Computed values

r2SCAN+rVV10 run on Cs3Er2Br3Cl6 [P-3m1] finished: calculated density = 4.25 g/cc, energy above the convex hull of competing phases = 30 meV/atom